Relaxed structures from a DFT study of As on N's site next to B on Ga's site in GaN (P63mc)

They can include metastable forms and reference structures, such as a clean host or a free molecule. Learned potentials proposed many of the starting structures, and made any amorphous part.

A periodic cell (AsBGa77N77, charge +1, net moment 1 μB), relaxed in HSE06:
156
Lattice="11.1438 -2.7574 5.1846 -1.592 -8.2721 10.3692 6.3679 -5.5148 -10.3692" pbc="T T T"
N 7.952 -6.443 -8.428
Ga 6.354 -7.359 -7.799
N 6.346 -7.367 -5.85
N 9.569 -7.359 -5.836
N 12.726 -7.338 -5.793
N 4.747 -4.603 -5.848
Ga 7.954 -6.47 -5.253
Ga 6.365 -9.198 -5.19
Ga 9.557 -9.19 -5.179
Ga 4.769 -6.436 -5.192
Ga 11.135 -6.417 -5.162
N 15.91 -9.197 -3.256
N 7.96 -6.479 -3.308
N 6.332 -3.662 -3.306
N 6.371 -9.194 -3.236
N 9.563 -9.197 -3.228
N 12.74 -9.183 -3.243
N 4.781 -6.432 -3.234
N 11.127 -6.396 -3.188
N 3.181 -3.676 -3.234
Ga 7.975 -4.592 -2.923
Ga 4.779 -10.1 -2.593
Ga 7.967 -10.108 -2.593
Ga 11.159 -10.121 -2.601
Ga 14.322 -10.111 -2.597
Ga 6.372 -7.354 -2.607
Ga 9.546 -7.361 -2.592
Ga 15.905 -7.362 -2.613
Ga 12.725 -7.342 -2.594
Ga 4.777 -4.594 -2.605
N 6.367 -12.867 -0.637
N 11.183 -10.154 -0.648
N 4.761 -10.125 -0.643
N 7.963 -10.112 -0.638
N 14.319 -10.109 -0.641
N 6.354 -7.391 -0.644
N 9.597 -7.439 -0.637
N 3.191 -7.347 -0.638
N 12.696 -7.307 -0.634
N 4.738 -4.589 -0.641
As 8.12 -4.513 -0.619
N 3.177 -1.835 -0.639
N 10.983 -4.407 -0.516
Ga 4.764 -11.961 -0.014
Ga 11.18 -11.988 -0.007
Ga 14.328 -11.953 0.002
Ga 7.957 -11.943 0
Ga 9.597 -9.263 0
Ga 6.35 -9.23 -0.004
Ga 12.73 -9.175 -0.002
Ga 4.783 -6.432 0.009
Ga 11.092 -6.387 0.021
Ga 14.312 -6.431 -0.002
Ga 3.142 -3.674 0
Ga 1.579 -0.92 -0.014
Ga 7.989 -6.697 0.106
Ga 6.164 -3.53 0.107
N 9.65 -3.624 1.691
N 9.547 -14.701 1.948
N 4.763 -11.954 1.942
N 11.158 -11.959 1.945
N 6.362 -9.196 1.946
N 7.958 -11.95 1.953
N 14.331 -11.947 1.954
N 3.176 -9.189 1.952
N 9.568 -9.209 1.952
N 12.736 -9.19 1.953
N 7.969 -6.49 2.024
N 1.595 -6.431 1.953
N 4.784 -6.434 1.963
N 11.136 -6.432 1.961
N 3.181 -3.681 1.952
N 6.331 -3.646 2.024
Ga 7.972 -4.594 2.492
Ga 6.36 -12.873 2.569
Ga 9.561 -12.866 2.576
Ga 12.744 -12.868 2.595
Ga 4.769 -10.111 2.578
Ga 7.96 -10.104 2.576
Ga 11.155 -10.126 2.599
Ga 14.331 -10.106 2.591
Ga 3.184 -7.353 2.592
Ga 6.349 -7.375 2.633
Ga 9.575 -7.387 2.632
Ga 12.736 -7.354 2.586
Ga 1.587 -4.593 2.591
Ga 4.755 -4.607 2.629
Ga 11.162 -4.593 2.555
Ga 3.186 -1.84 2.581
Ga 6.355 -1.808 2.636
N 14.323 -15.642 4.508
N 6.36 -12.873 4.531
N 9.571 -12.874 4.521
N 12.736 -12.867 4.55
N 1.571 -10.107 4.545
N 4.772 -10.097 4.532
N 7.962 -10.093 4.521
N 3.19 -7.352 4.547
N 12.718 -7.356 4.539
N 1.596 -4.587 4.544
N 7.976 -4.589 4.469
N 11.13 -4.592 4.507
N 11.144 -10.119 4.558
N 6.365 -7.369 4.576
N 9.556 -7.369 4.571
N 4.777 -4.607 4.57
Ga 4.741 -11.94 5.117
Ga 7.987 -11.935 5.092
Ga 12.739 -14.706 5.179
Ga 11.142 -11.956 5.198
Ga 14.324 -11.945 5.183
Ga 3.18 -9.188 5.182
Ga 6.376 -9.21 5.205
Ga 9.55 -9.205 5.205
Ga 12.736 -9.193 5.183
Ga 1.616 -6.419 5.188
Ga 4.78 -6.445 5.204
Ga 7.962 -6.428 5.164
Ga 11.136 -6.432 5.177
Ga 6.379 -3.677 5.164
Ga 9.544 -3.682 5.165
N 8.002 -11.929 7.019
N 12.729 -14.704 7.131
N 3.189 -9.19 7.134
N 1.603 -6.43 7.139
N 7.958 -6.431 7.125
N 11.139 -6.439 7.129
N 11.128 -11.952 7.166
N 6.398 -9.231 7.179
N 9.542 -9.208 7.17
N 4.792 -6.452 7.152
Ga 12.731 -12.87 7.773
Ga 9.511 -12.822 7.812
Ga 7.982 -10.176 7.814
Ga 1.605 -10.113 7.778
Ga 4.773 -10.119 7.774
Ga 11.156 -10.106 7.779
Ga 3.191 -7.352 7.778
Ga 6.386 -7.376 7.78
Ga 9.545 -7.356 7.767
Ga 0.017 -7.343 7.785
N 11.172 -10.095 9.733
N 4.735 -10.041 9.73
N 6.41 -7.426 9.737
N 9.543 -7.373 9.726
N 3.181 -7.327 9.729
N 8.05 -10.35 9.854
Ga 11.169 -11.908 10.389
Ga 6.393 -9.269 10.394
Ga 9.599 -9.19 10.387
Ga 3.152 -9.142 10.369
B 8.33 -11.739 10.521
N 11.165 -11.939 12.327
N 6.369 -9.202 12.335
N 9.571 -9.181 12.326
Ga 7.974 -10.101 12.925

A periodic cell (AsBGa77N77, charge +2), relaxed in HSE06:
156
Lattice="11.1438 -2.7574 5.1846 -1.592 -8.2721 10.3692 6.3679 -5.5148 -10.3692" pbc="T T T"
N 7.957 -6.449 -8.429
Ga 6.352 -7.358 -7.803
N 6.338 -7.362 -5.858
N 9.569 -7.362 -5.85
N 12.726 -7.34 -5.796
N 4.732 -4.594 -5.845
Ga 7.951 -6.48 -5.273
Ga 6.365 -9.186 -5.191
Ga 4.766 -6.431 -5.195
Ga 11.127 -6.423 -5.173
N 15.909 -9.191 -3.253
N 7.949 -6.493 -3.335
N 6.329 -3.657 -3.309
N 6.372 -9.195 -3.238
N 9.558 -9.21 -3.241
N 12.734 -9.173 -3.237
N 4.777 -6.431 -3.236
N 11.101 -6.401 -3.191
N 3.181 -3.677 -3.226
Ga 7.956 -4.603 -2.984
Ga 4.777 -10.082 -2.583
Ga 7.963 -10.111 -2.593
Ga 11.156 -10.119 -2.601
Ga 14.319 -10.1 -2.594
Ga 6.368 -7.358 -2.615
Ga 9.524 -7.381 -2.604
Ga 15.897 -7.358 -2.611
Ga 12.707 -7.333 -2.59
Ga 4.785 -4.598 -2.612
N 6.344 -7.411 -0.651
As 8.361 -4.635 -0.705
N 6.365 -12.876 -0.627
N 11.18 -10.158 -0.648
N 4.751 -10.126 -0.635
N 7.952 -10.14 -0.639
N 14.31 -10.091 -0.638
N 9.563 -7.501 -0.646
N 3.192 -7.338 -0.635
N 12.662 -7.279 -0.627
N 4.833 -4.592 -0.644
N 10.396 -4.508 -0.575
N 3.195 -1.842 -0.636
Ga 4.763 -11.958 0.001
Ga 7.96 -11.964 0.007
Ga 11.18 -11.983 -0.001
Ga 14.327 -11.934 0.008
Ga 9.583 -9.303 0.004
Ga 6.344 -9.247 -0.005
Ga 12.716 -9.17 0.002
Ga 11.015 -6.452 0.037
Ga 4.792 -6.444 0.009
Ga 14.298 -6.439 0.009
Ga 3.186 -3.684 -0.003
Ga 1.587 -0.929 -0.01
Ga 7.963 -6.755 0.114
Ga 6.25 -3.53 0.099
N 9.632 -3.559 1.754
N 9.56 -14.709 1.945
N 6.361 -9.194 1.944
N 3.2 -3.688 1.943
N 4.76 -11.951 1.952
N 7.958 -11.955 1.958
N 11.152 -11.95 1.951
N 14.326 -11.935 1.961
N 3.166 -9.186 1.96
N 9.565 -9.209 1.954
N 12.727 -9.18 1.956
N 7.968 -6.486 2.023
N 1.59 -6.434 1.958
N 4.787 -6.437 1.961
N 11.123 -6.417 1.961
N 6.374 -3.656 1.993
Ga 7.995 -4.592 2.511
Ga 6.357 -12.877 2.566
Ga 9.563 -12.87 2.576
Ga 12.736 -12.848 2.611
Ga 4.768 -10.108 2.575
Ga 7.957 -10.105 2.572
Ga 11.149 -10.122 2.609
Ga 14.325 -10.096 2.593
Ga 6.351 -7.376 2.638
Ga 9.566 -7.391 2.641
Ga 3.184 -7.349 2.592
Ga 12.731 -7.348 2.59
Ga 1.593 -4.589 2.58
Ga 4.776 -4.61 2.615
Ga 11.141 -4.576 2.555
Ga 3.193 -1.845 2.571
Ga 6.368 -1.807 2.635
N 14.317 -15.628 4.538
N 6.351 -12.875 4.527
N 9.563 -12.874 4.525
N 1.589 -10.108 4.547
N 4.787 -10.097 4.529
N 7.965 -10.081 4.513
N 12.745 -7.351 4.541
N 3.19 -7.347 4.549
N 1.596 -4.576 4.534
N 7.982 -4.587 4.479
N 11.137 -4.587 4.502
N 12.726 -12.856 4.569
N 11.142 -10.116 4.572
N 6.37 -7.363 4.578
N 9.565 -7.364 4.575
N 4.788 -4.602 4.555
Ga 4.735 -11.939 5.108
Ga 7.974 -11.922 5.065
Ga 12.73 -14.698 5.192
Ga 11.127 -11.953 5.207
Ga 14.32 -11.938 5.189
Ga 3.23 -9.179 5.186
Ga 6.388 -9.201 5.205
Ga 9.548 -9.199 5.211
Ga 12.738 -9.19 5.187
Ga 1.636 -6.383 5.19
Ga 4.789 -6.435 5.201
Ga 7.969 -6.423 5.171
Ga 11.15 -6.428 5.176
Ga 3.198 -3.674 5.179
Ga 6.384 -3.674 5.172
Ga 9.549 -3.676 5.172
N 7.965 -11.895 6.986
N 12.714 -14.698 7.144
N 3.193 -9.191 7.136
N 1.601 -6.437 7.136
N 4.79 -6.447 7.148
N 7.96 -6.421 7.13
N 11.144 -6.437 7.124
N 11.089 -11.959 7.205
N 6.397 -9.213 7.178
N 9.535 -9.199 7.18
Ga 12.718 -12.866 7.766
Ga 9.436 -12.827 7.752
Ga 7.971 -10.155 7.824
Ga 1.623 -10.126 7.795
Ga 4.788 -10.115 7.766
Ga 11.143 -10.098 7.772
Ga 6.387 -7.361 7.782
Ga 0.009 -7.316 7.81
Ga 3.197 -7.35 7.781
Ga 9.547 -7.343 7.771
N 4.784 -10.066 9.725
N 11.157 -10.079 9.736
N 6.409 -7.401 9.738
N 9.545 -7.354 9.73
N 3.192 -7.344 9.731
N 8.038 -10.271 9.893
Ga 3.177 -9.159 10.37
Ga 6.401 -9.222 10.412
Ga 9.584 -9.156 10.412
Ga 11.405 -11.776 10.476
B 8.22 -11.611 10.614
N 11.163 -11.936 12.33
N 9.573 -9.162 12.347
N 6.366 -9.177 12.35
Ga 7.97 -10.056 12.971

A periodic cell (AsBGa77N77, charge +1, net moment 1 μB), relaxed in HSE06:
156
Lattice="11.1438 -2.7574 5.1846 -1.592 -8.2721 10.3692 6.3679 -5.5148 -10.3692" pbc="T T T"
N 7.949 -6.44 -8.427
Ga 6.351 -7.356 -7.798
N 6.344 -7.364 -5.849
N 9.566 -7.355 -5.836
N 12.724 -7.335 -5.793
N 4.745 -4.6 -5.848
Ga 7.952 -6.467 -5.253
Ga 6.363 -9.194 -5.19
Ga 9.554 -9.187 -5.178
Ga 4.767 -6.433 -5.192
Ga 11.132 -6.414 -5.161
N 15.907 -9.194 -3.256
N 7.957 -6.476 -3.307
N 6.329 -3.659 -3.306
N 6.369 -9.191 -3.236
N 9.56 -9.194 -3.228
N 12.737 -9.18 -3.242
N 4.778 -6.429 -3.233
N 11.125 -6.393 -3.187
N 3.178 -3.673 -3.233
Ga 7.972 -4.589 -2.923
Ga 4.777 -10.097 -2.592
Ga 7.964 -10.104 -2.593
Ga 11.156 -10.118 -2.601
Ga 14.319 -10.107 -2.596
Ga 6.37 -7.351 -2.606
Ga 9.544 -7.358 -2.591
Ga 15.902 -7.359 -2.613
Ga 12.722 -7.339 -2.593
Ga 4.774 -4.591 -2.605
N 6.365 -12.863 -0.637
N 11.181 -10.151 -0.647
N 4.758 -10.122 -0.642
N 7.96 -10.109 -0.637
N 14.317 -10.106 -0.641
N 6.352 -7.388 -0.643
N 9.595 -7.435 -0.636
N 3.188 -7.344 -0.637
N 12.693 -7.304 -0.633
N 4.736 -4.586 -0.641
As 8.118 -4.51 -0.619
N 3.174 -1.832 -0.638
N 10.98 -4.403 -0.516
Ga 4.762 -11.958 -0.014
Ga 11.177 -11.985 -0.007
Ga 7.954 -11.94 0.001
Ga 14.326 -11.95 0.002
Ga 9.594 -9.259 0
Ga 6.347 -9.227 -0.004
Ga 12.727 -9.172 -0.002
Ga 4.78 -6.429 0.009
Ga 11.09 -6.384 0.021
Ga 14.31 -6.428 -0.002
Ga 3.139 -3.671 0
Ga 1.576 -0.916 -0.014
Ga 7.986 -6.694 0.106
Ga 6.162 -3.526 0.107
N 9.648 -3.62 1.691
N 9.545 -14.698 1.949
N 4.76 -11.95 1.942
N 11.155 -11.955 1.945
N 6.36 -9.192 1.946
N 7.955 -11.946 1.954
N 14.328 -11.943 1.955
N 3.174 -9.186 1.953
N 9.565 -9.206 1.953
N 12.734 -9.187 1.953
N 7.966 -6.487 2.024
N 1.593 -6.428 1.953
N 4.781 -6.431 1.963
N 11.133 -6.429 1.961
N 3.178 -3.678 1.953
N 6.329 -3.643 2.024
Ga 7.969 -4.591 2.492
Ga 6.357 -12.87 2.569
Ga 9.558 -12.863 2.576
Ga 12.741 -12.865 2.595
Ga 4.766 -10.108 2.579
Ga 7.958 -10.101 2.576
Ga 11.152 -10.123 2.6
Ga 14.328 -10.103 2.592
Ga 6.347 -7.372 2.633
Ga 9.572 -7.384 2.632
Ga 12.734 -7.351 2.587
Ga 3.182 -7.35 2.593
Ga 1.584 -4.59 2.591
Ga 4.752 -4.604 2.629
Ga 11.16 -4.59 2.555
Ga 3.183 -1.837 2.581
Ga 6.352 -1.805 2.636
N 14.32 -15.639 4.508
N 6.358 -12.869 4.531
N 9.568 -12.871 4.521
N 1.568 -10.104 4.545
N 4.77 -10.094 4.532
N 7.959 -10.09 4.522
N 12.715 -7.353 4.539
N 3.187 -7.349 4.547
N 1.593 -4.584 4.544
N 7.973 -4.586 4.47
N 11.127 -4.589 4.507
N 12.734 -12.864 4.55
N 11.141 -10.116 4.559
N 6.362 -7.366 4.576
N 9.553 -7.366 4.571
N 4.774 -4.604 4.57
Ga 4.738 -11.936 5.118
Ga 7.984 -11.931 5.092
Ga 12.736 -14.702 5.18
Ga 11.14 -11.953 5.198
Ga 14.322 -11.941 5.183
Ga 3.178 -9.184 5.182
Ga 6.373 -9.207 5.206
Ga 9.547 -9.202 5.206
Ga 12.733 -9.19 5.184
Ga 1.613 -6.415 5.189
Ga 4.777 -6.442 5.204
Ga 7.959 -6.425 5.164
Ga 11.133 -6.429 5.177
Ga 6.376 -3.673 5.165
Ga 9.542 -3.679 5.166
N 7.999 -11.926 7.019
N 12.727 -14.701 7.131
N 3.186 -9.187 7.135
N 1.6 -6.427 7.139
N 7.956 -6.428 7.126
N 11.136 -6.436 7.129
N 11.126 -11.949 7.166
N 6.395 -9.228 7.18
N 9.54 -9.205 7.171
N 4.789 -6.449 7.152
Ga 12.728 -12.866 7.773
Ga 9.508 -12.819 7.812
Ga 7.98 -10.173 7.815
Ga 1.603 -10.11 7.778
Ga 4.771 -10.116 7.775
Ga 11.153 -10.103 7.78
Ga 6.384 -7.373 7.781
Ga 9.543 -7.352 7.767
Ga 0.014 -7.34 7.786
Ga 3.188 -7.349 7.779
N 11.169 -10.091 9.733
N 4.733 -10.038 9.73
N 6.408 -7.422 9.737
N 9.541 -7.369 9.726
N 3.178 -7.323 9.729
N 8.047 -10.347 9.855
Ga 11.166 -11.905 10.389
Ga 6.39 -9.266 10.394
Ga 9.596 -9.187 10.387
Ga 3.149 -9.139 10.37
B 8.327 -11.735 10.521
N 11.162 -11.935 12.328
N 6.366 -9.199 12.335
N 9.569 -9.178 12.326
Ga 7.972 -10.098 12.925

A periodic cell (AsBGa77N77), relaxed in HSE06:
156
Lattice="11.1438 -2.7574 5.1846 -1.592 -8.2721 10.3692 6.3679 -5.5148 -10.3692" pbc="T T T"
N 7.954 -6.443 -8.427
Ga 6.354 -7.359 -7.799
N 6.348 -7.365 -5.851
N 9.569 -7.357 -5.837
N 12.727 -7.339 -5.798
N 4.747 -4.604 -5.849
Ga 6.365 -9.197 -5.19
Ga 9.558 -9.188 -5.179
Ga 7.954 -6.466 -5.248
Ga 4.769 -6.436 -5.193
Ga 11.136 -6.417 -5.162
N 15.91 -9.197 -3.255
N 7.956 -6.481 -3.311
N 6.327 -3.664 -3.311
N 6.372 -9.193 -3.236
N 9.564 -9.195 -3.228
N 12.74 -9.183 -3.243
N 4.778 -6.433 -3.235
N 11.128 -6.398 -3.193
N 3.178 -3.675 -3.235
Ga 7.962 -4.598 -2.871
Ga 4.781 -10.104 -2.592
Ga 7.968 -10.106 -2.592
Ga 11.158 -10.119 -2.6
Ga 14.322 -10.112 -2.597
Ga 6.372 -7.354 -2.603
Ga 9.543 -7.355 -2.589
Ga 15.904 -7.361 -2.613
Ga 12.723 -7.341 -2.592
Ga 4.773 -4.593 -2.602
N 6.37 -12.866 -0.634
N 11.18 -10.152 -0.646
N 4.759 -10.127 -0.64
N 7.962 -10.113 -0.637
N 14.318 -10.11 -0.641
N 3.184 -7.35 -0.638
N 6.343 -7.404 -0.644
N 9.59 -7.433 -0.637
N 12.696 -7.309 -0.634
N 4.72 -4.593 -0.642
As 8.165 -4.486 -0.595
N 3.178 -1.836 -0.636
N 11.032 -4.414 -0.519
Ga 4.764 -11.962 -0.014
Ga 11.18 -11.989 -0.007
Ga 14.331 -11.957 0.001
Ga 7.959 -11.944 0
Ga 9.593 -9.251 -0.001
Ga 6.348 -9.229 -0.003
Ga 12.728 -9.172 -0.003
Ga 4.781 -6.433 0.004
Ga 11.089 -6.366 0.012
Ga 14.311 -6.427 -0.003
Ga 3.14 -3.677 -0.001
Ga 1.581 -0.921 -0.015
Ga 7.969 -6.659 0.084
Ga 6.186 -3.567 0.083
N 9.643 -3.629 1.736
N 9.549 -14.701 1.949
N 4.764 -11.954 1.943
N 11.159 -11.959 1.946
N 6.362 -9.198 1.948
N 7.96 -11.949 1.953
N 14.331 -11.947 1.955
N 3.176 -9.19 1.952
N 9.567 -9.209 1.953
N 12.735 -9.189 1.953
N 7.963 -6.49 2.02
N 1.595 -6.431 1.952
N 4.781 -6.436 1.961
N 11.134 -6.427 1.958
N 3.179 -3.681 1.953
N 6.329 -3.651 2.019
Ga 7.995 -4.581 2.479
Ga 11.156 -4.575 2.55
Ga 6.361 -12.872 2.57
Ga 9.561 -12.867 2.578
Ga 12.745 -12.876 2.592
Ga 4.769 -10.111 2.58
Ga 7.961 -10.104 2.578
Ga 11.153 -10.125 2.599
Ga 14.329 -10.107 2.591
Ga 3.184 -7.352 2.593
Ga 6.354 -7.372 2.628
Ga 9.57 -7.379 2.622
Ga 12.729 -7.348 2.583
Ga 1.586 -4.594 2.592
Ga 4.76 -4.606 2.624
Ga 3.188 -1.841 2.58
Ga 6.36 -1.816 2.625
N 14.323 -15.639 4.513
N 6.361 -12.872 4.528
N 9.568 -12.873 4.522
N 12.734 -12.868 4.549
N 1.58 -10.104 4.547
N 4.775 -10.098 4.531
N 7.962 -10.096 4.523
N 3.194 -7.351 4.547
N 12.711 -7.356 4.538
N 1.599 -4.585 4.545
N 7.974 -4.59 4.473
N 11.134 -4.592 4.513
N 11.142 -10.12 4.557
N 6.365 -7.369 4.575
N 9.554 -7.369 4.567
N 4.777 -4.607 4.569
Ga 4.743 -11.941 5.122
Ga 7.983 -11.937 5.109
Ga 12.74 -14.707 5.177
Ga 11.14 -11.956 5.201
Ga 14.322 -11.947 5.182
Ga 3.181 -9.189 5.183
Ga 6.377 -9.21 5.207
Ga 9.548 -9.204 5.207
Ga 12.733 -9.192 5.183
Ga 1.616 -6.419 5.189
Ga 4.782 -6.444 5.203
Ga 7.961 -6.426 5.161
Ga 11.133 -6.431 5.175
Ga 6.382 -3.678 5.161
Ga 9.544 -3.682 5.162
N 7.995 -11.933 7.03
N 12.728 -14.703 7.131
N 3.193 -9.19 7.136
N 1.609 -6.427 7.141
N 7.959 -6.432 7.126
N 11.138 -6.44 7.129
N 11.128 -11.953 7.165
N 6.397 -9.23 7.176
N 9.542 -9.208 7.168
N 4.794 -6.45 7.153
Ga 12.728 -12.868 7.778
Ga 9.508 -12.823 7.834
Ga 7.98 -10.178 7.836
Ga 1.605 -10.11 7.778
Ga 4.776 -10.124 7.777
Ga 11.154 -10.107 7.786
Ga 3.193 -7.354 7.779
Ga 6.387 -7.379 7.782
Ga 9.546 -7.359 7.772
Ga 0.02 -7.342 7.784
N 4.736 -10.05 9.73
N 11.183 -10.088 9.735
N 6.408 -7.424 9.738
N 9.549 -7.368 9.729
N 3.183 -7.33 9.73
N 8.065 -10.308 9.851
Ga 11.153 -11.912 10.387
Ga 6.408 -9.283 10.384
Ga 3.16 -9.151 10.369
Ga 9.587 -9.204 10.384
B 8.215 -11.808 10.47
N 11.174 -11.935 12.334
N 6.374 -9.205 12.333
N 9.579 -9.176 12.332
Ga 7.986 -10.116 12.92
